Simulation summary

crystal, symmetry, case, method, remark, ²⁹Si HFC Axx (principal value of smallest magnitude) [MHz], ²⁹Si principal hyperfine coupling constant (intermediate in magnitude) [MHz], largest-magnitude principal component of A(²⁹Si) [MHz]
diamond cubic Si, Fd-3m, "interstitial Ir, charge 0, spin 1/2, about Cs symmetry, nucleus: Si with 4 Si at 2.33 to 2.52 Å and 1 Ir at 2.44 Å, 3.96 Å from the atom with the most spin, mean of 2 alike", HSE06, the isotropic part lacks core polarization, 2.03, 9.76, 10.5